First-principles data

Zr2MgAl in Pmmm
functional: SevenNet-0 (machine-learned potential)
remark: doubtful: it relaxed to a cell whose proportions differ from the given one's by over 8%
compression modulus: 79 GPa

WPdNi4 in F-43m
functional: EAM (force field)
compression modulus: 195 GPa

HgIn2Se2 in R-3m
functional: DFT-PBEsol
remark: doubtful: it relaxed to a cell whose proportions differ from the given one's by over 8%
compression modulus: 18 GPa

LiBaSrCuO4 in Pmmm
functional: HSEsol
compression modulus: 102 GPa